Simulation summary

At the r²SCAN+rVV10 level, a (111)-oriented H2 Mo1 surface [Fm3̄m] shows a surface energy of 1.41 J/m².
According to DFT (PBE), the (001) surface of Zr2PdH2 [I4/mmm] has a surface energy of 1.79 J/m².